Simulation summary

Ru(0001) with 1/4 ML of substitutional Al in the topmost layer by PBEsol (remark: the added element's arrangement is assumed) => mean d-band energy of surface-layer Ru relative to the Fermi energy -1.40 eV
Si dangling bond back-bonded to three O atoms near the Si(001)/SiO₂ interface, model 3, 3.6 Å into the amorphous SiO2 from interface 2, total charge 0, reaction: Si• + H2 → Si-H + H by HISS + transition-state theory with a kT/h prefactor (remark: one path at one site in one model; the same calculation in HSE06 missed its lab check) => log10 of the forward rate constant (s⁻¹) from the ZPE-corrected barrier at 125 °C 8.5, log10 of the forward rate constant (s⁻¹) from the ZPE-corrected barrier at 400 °C 10.5, log10 of the ZPE-corrected reverse rate constant in s⁻¹ at 125 °C 10.5, log10 of the ZPE-corrected reverse rate constant in s⁻¹ at 400 °C 11.7
gaseous Rh(hfac)⁺, doublet, cation of: (hexafluoroacetylacetonato)rhodium by ωB97X-D3(BJ) => ZPE 1.868 eV
baddeleyite (zirconia), Oᵢ defect, charge -1, spin 1/2, about C1 symmetry, nucleus: Zr with 7 O at 2.06 to 2.29 Å, 3.19 Å from the atom with the most spin by DD-PBE0 on HSE06 geometries (remark: this charge is never the stable one) => integrated spin magnetization in the atom's Voronoi volume -0.006 electrons
the reaction AlH(CH3)2Br* + TiBr3* → Ti(CH3)Br3* + AlH(CH3)Br* on Al-terminated Al3Ti(110) by harmonic transition-state theory on rev-vdW-DF2 (remark: this method missed its lab check on barriers; the program warned about an electronic state) => log10 of the forward rate coefficient in s⁻¹ per surface site at 200 °C, for unit coverages of the reactants 7.6, log10 of the forward rate coefficient in s⁻¹ per surface site at 300 °C, for unit coverages of the reactants 8.3, log10 of the forward rate coefficient in s⁻¹ per surface site at 400 °C, for unit coverages of the reactants 8.8, log10 of the reverse rate coefficient in s⁻¹ per surface site at 300 °C, for unit coverages of the reacting species 6.1
nickel at the coincidence-lattice interface between the (001) faces of Mo and TiN, preferred site, area per solute 0.79 nm², surface cell ratio 8:9, relative rotation 45°, residual TiN strain -0.7% / -0.7% by r2SCAN (remark: an idealized interface, with no sites tried inside the TiN) => r_min(Ni–Ti) measured from the solute 2.37 Å, r_min(Ni–Mo) measured from the solute 2.60 Å, net Bader charge of the Ni solute -0.88 e, m_Hirshfeld of the Ni solute 0.00 Bohr magnetons, Voronoi volume of the Ni solute 14.4 Å³
O at an interstitial site in low-density amorphous InGaZnO₄, ρ = 5.24 g cm⁻³, at a site where it rests at charge 0 as a peroxide ion, with O bonded to Zn at 1.96 Å, Zn at 2.10 Å, In at 2.23 Å, and O bonded to Zn at 2.01 Å, In at 2.32 Å by DD-PBE0 (remark: a learned potential made the glass; not checked against measurements, and a related check on crystals missed; a single hole may be bound too weakly; one site in one model) => charge-state transition level (-1/0) under the CBM 1.15 eV, charge-state transition level (-2/-1) under the CBM 1.77 eV, charge-state transition level (-1/0) referenced to the VBM 2.76 eV, charge-state transition level (-2/-1) referenced to the VBM 2.14 eV
PtAl2 (Fm-3m), interstitial N, under 1 bar of N2, if no compound forms by PBEsol on rescaled r²SCAN geometries (remark: not checked against measurements; a lower, broken-up form of the interstitial isn't counted) => log10 of the equilibrium concentration of dissolved N in atoms per host atom at 100 °C -19.2, log10 of the equilibrium concentration of dissolved N in atoms per host atom at 400 °C -12.4, log10 of the equilibrium concentration of dissolved N in atoms per host atom at 800 °C -9.2
initially bare anatase TiO2(101), after replacing 0.9 O per nm² by 2 Cl each, reaction O(surface) + Cl2(g) → 2 Cl(surface) + 1/2 O2(g), 1.16 nm² cell by HSE06//r²SCAN+rVV10 (remark: not checked against measurements) => mean reaction energy between zero coverage and this coverage -0.06 eV
Ca3Ni7B2 (R-3m), r2SCAN structure by LAK + Boltzmann transport with a constant mean free path (remark: the same calculation in r2SCAN missed its lab check; so anisotropic that a polycrystal's value can lie far from the mean) => Hall carrier density at 295 K from the absolute value of the average Hall coefficient 0.642 ×10²² cm⁻³, ratio of Hall mobility to mean free path (in nm) at 295 K 2.42 cm²/(V s)
product complex of the vapor-phase ligand redistribution NbI₅ + Zn(C₂H₅)₂ → Nb(C₂H₅)I₄ + Zn(C₂H₅)I, total electron spin 0 by ωB97M-V//ωB97X-D3(BJ) (remark: not checked against measurements) => 298 K enthalpy referenced to the isolated reactants -136.2 kJ mol⁻¹
reaction acac* → CH3C(CH)O* + CH3CO* on Mo(110), acac: acetylacetonate by harmonic transition-state theory on optB88-vdW//rev-vdW-DF2 (remark: the same calculation in rev-vdW-DF2 missed its lab check on barriers) => log10(k_1/s⁻¹), forward step, T = 200 °C 8.1, log10(k_1/s⁻¹), forward step, T = 300 °C 9.0, log10(k_1/s⁻¹), forward step, T = 400 °C 9.6, log10 of the reverse rate coefficient in s⁻¹ per surface site at 300 °C, for unit coverages of the reacting species 4.7
amorphous oxide with a metal composition of In:Ga:Zn = 5:1:6, In atom (bonded to 4 O; to 6 O without the defect; 2.60 Å from the defect) at an O vacancy (charge 0; the missing O was bonded to 4 In; nearest metals In at 1.5 Å, In at 2.1 Å, In at 2.2 Å, In at 2.6 Å and Zn at 3.7 Å) by r2SCAN (remark: such values missed their lab check, which had only other elements; a learned potential made the glass) => indium-115 quadrupolar coupling C_Q 393 MHz, EFG tensor asymmetry 0.48
aqueous conversion of [Cu(CHN4)(H2O)2] (T-shaped, singlet, ligand bound by 1 ring N) to [Cu(CHN4)(H2O)] (linear, singlet, ligand bound by 1 ring N), balanced by liquid water; ligand, in any protonation state: tetrazolate by r²SCAN-D4/SMD//B3LYP-D4 with no outer waters (remark: not checked against measurements; a structure keeps a stray imaginary mode) => ΔG⦵ at 25 °C -1.8 kJ mol⁻¹
neutral Rb atom interacting with a neutral Zr atom in vacuum, for the lowest-energy unrestricted determinant found by scalar-relativistic r²SCAN => ⟨S²⟩ at 2.2 Å 3.79, ⟨S²⟩ at 2.4 Å 3.80, ⟨S²⟩ at 2.6 Å 3.81, ⟨S²⟩ at 2.8 Å 3.82, ⟨S²⟩ at 3 Å 3.83
neutral Mg atom interacting with a neutral Br atom in vacuum, lowest-lying electronic state obtained by scalar-relativistic r²SCAN (remark: the basis may hold a barely bound electron too tightly) => energy of the highest occupied orbital at an internuclear distance of 0.6 Å -0.98 eV
Ru₂CaAs₂ (I4/mmm), r²SCAN geometry by HSE06 => Sharvin conductance per unit area through the (001) plane 0.432 ×10¹⁵ S/m², Sharvin conductance per unit area through the (100) plane 0.320 ×10¹⁵ S/m², Sharvin conductance per unit area through the (110) plane 0.308 ×10¹⁵ S/m², Sharvin conductance per unit area through the (101) plane 0.338 ×10¹⁵ S/m², Sharvin conductance per unit area through the (111) plane 0.321 ×10¹⁵ S/m²
neutral Mn atom interacting with a neutral As atom in vacuum, lowest-energy electronic solution found, vs. two non-interacting atoms by scalar-relativistic MP2 (remark: not checked against measurements) => interaction energy ΔE_int at 0.9 Å 170.0 eV, interaction energy ΔE_int at 1.3 Å 27.70 eV, interaction energy ΔE_int at 1.4 Å 17.54 eV, interaction energy ΔE_int at 1.5 Å 10.91 eV, interaction energy ΔE_int at 1.6 Å 7.287 eV, interaction energy ΔE_int at 1.8 Å 2.908 eV
surface-hydroxylated m-HfO₂(-111) (2.3 OH_t and 2.3 OH_br per nm²), surface Hf atom (bonded to 7 O; 1.8 Å below the adsorbate-free surface's top heavy atom) beside reacted BuPO3H2 (split into C4H10O3P (on Hf) and H (on O)), areal coverage of 0.76 per square nanometer by PBEsol ΔSCF on r²SCAN+rVV10 geometries (remark: its lab check passed, but had no case like this; other products may be lower; less sure for a transition metal in a compound) => ΔE_B(Hf 4f7/2) relative to the substrate line 0.13 eV
Sn on Ga's site with added H near the interface of amorphous Al2O3 on amorphous InGaZnO4, 2.5 Å into the amorphous InGaZnO4 from interface 1 by HISS (remark: one site in one model; includes a wider rearrangement of the stack; not checked against measurements) => binding energy E_b referenced to an isolated H atom, positive for a bound state, for the Fermi level at the valence band maximum of amorphous InGaZnO₄ 6.20 eV, detachment energy of hydrogen as a free atom when the Fermi level lies at midgap of amorphous InGaZnO₄ 4.43 eV, binding energy E_b referenced to an isolated H atom, positive for a bound state, for the Fermi level at the conduction band minimum of amorphous InGaZnO₄ 2.65 eV
gaseous Te(SiMe3)Cl, name: chloro(trimethylsilyl)tellurium by B2GP-PLYP-D3(BJ)//ωB97X-D3(BJ) (remark: not checked against measurements) => IE_v 8.10 eV, first adiabatic ionization energy 7.88 eV, vertical first electron affinity 0.58 eV, EA_ad 1.72 eV, anion vertical detachment energy 2.76 eV
bare tungsten(110) versus amorphous SiO₂, OH coverage 4.1 nm⁻², initial uptake of Hf(NO3)4 after the inhibitor acetylacetone (enol) (100 Pa; a full layer wherever it stays), precursor pressure of 10 Pa by transition-state theory on r²SCAN+rVV10 (no better than guessing on published processes) (remark: this method missed its lab check on sticking probabilities; first steps on ideal surfaces, not a film's selectivity; one patch of a glass that a learned potential made; the limits are for a further step that takes 1 s or no time; the slab has a lower form; this approach missed its lab check on selectivity; uptake on W(110) may be too high) => lower bound on the uptake rate on W(110) relative to that on SiO₂ at 150 °C, as log10 0.0, maximum log10 ratio of uptake rates, W(110) over SiO₂, at 150 °C (upper bound) 1.8
amorphous indium gallium oxide with an atomic In:Ga ratio of 1:1, Ga atom (neighbours O at 1.82, 1.85, 1.90 and 2.31 Å; H at 1.69 Å; nearest metal Ga at 2.95 Å; 1.69 Å from the defect) at an O vacancy holding one H (charge +1; as H on metal; the missing O was bonded to 3 In and 1 Ga; nearest metals Ga at 1.8 Å, In at 2.3 Å, In at 2.4 Å, Ga at 3.2 Å and In at 3.3 Å) by LAK on r²SCAN geometries (remark: such values missed their lab check; a learned potential made the glass) => ⁷¹Ga quadrupole coupling constant (C_Q) -8.7 MHz, EFG tensor asymmetry 0.38
substitutional aluminum on an zirconium site in a-Zr₄₁Si₁₁N₄₈, mean value over the sites sampled by RPBE on r²SCAN geometries (remark: not checked against measurements; a learned potential made the glass) => site-substitution energy against elemental bulk Al and Zr 1.28 eV